* Si(100)-(2×1) passivated with one F per dimer atom (two per dimer), etch step (*Si)GeF3 → *SiF + GeF2(g) (GeF2 leaving; once the site has reacted with 2 F2; Ge in place of the reacting Si atom), surface unit cell of 1.18 nm²: r2SCAN+rVV10 Si-F distance at the transition state (a bond that the reaction forms) 2.08 Å, Ge-F distance at the transition state (a bond that the reaction breaks) 1.93 Å, Ge-Si distance at the transition state (a bond that the reaction breaks) 2.50 Å, lower bound on the transition state's imaginary frequency 179 cm-1